DFT results

## NiV2 in Fmmm, #69, +1% biaxial strain parallel to (010)
MEAM (force field) results
remark: doubtful: it relaxed to a cell whose proportions differ from the given one's by over 8%; without LO-TO splitting
ω_max(Γ): 324 1/cm

## F6LiSrZn in P312, #149, -0.75% biaxial strain parallel to (0001)
DFT-r2SCAN results
remark: without LO-TO splitting
ω_max(Γ): 467 1/cm

## Mg3Y4Al in P4/mmm
MACE-MPA-0 (machine-learned potential) results
remark: without LO-TO splitting
ω_max(Γ): 215 1/cm

## GaAl3N4 in P-43m, +1.5% biaxial strain in the (001) plane
DFT-r2SCAN results
remark: without LO-TO splitting
ω_max(Γ): 719 1/cm

## Ge3H12GaN in R3m
HSE06+D3 results
remark: without LO-TO splitting
ω_max(Γ): 2200 1/cm

## AlB2-type VB2 in P6/mmm, -1.5% uniaxial strain along [0001]
MACE-MPA-0 (machine-learned potential) results
remark: without LO-TO splitting
ω_max(Γ): 881 1/cm

## NbSiY in P4/nmm, #129
DFT-r2SCAN results
remark: without LO-TO splitting
ω_max(Γ): 311 1/cm

## CuGaO4Sn2 in C2/m, #12
DFT-r2SCAN results
remark: without LO-TO splitting
ω_max(Γ): 656 1/cm

## EuGe6Pt2Sr in Amm2, #38
DFT-r2SCAN results
remark: without LO-TO splitting
ω_max(Γ): 246 1/cm

## Sr4SeTe3 in Cmmm, on the lattice of Ba4SeTe3
DFT-HSE06 results
remark: without LO-TO splitting
ω_max(Γ): 134 1/cm

## ordered Al0.5In0.5N in P-4m2, #115, +2% [100] uniaxial strain
DFT-PBEsol results
remark: without LO-TO splitting
ω_max(Γ): 622 1/cm

## BCu2InSe4 in I-4, #82
DFT-PBEsol results
remark: without LO-TO splitting
ω_max(Γ): 527 1/cm